Computed values

crystal; space group; case; theory; remark; Ba–Se nearest-neighbour bond length for charge +1 [Å]; displacement of Ba from the lattice site in charge state +1 [Å]; Ba–Se nearest-neighbour bond length for charge 0 [Å]; displacement of Ba from the lattice site in charge state 0 [Å]
MgZnSe2; P-4m2; Ba on Mg's site, an ordered alloy; DD-RSH-CAM; this charge state isn't settled; 2.94; 0.82; 2.98; 0.03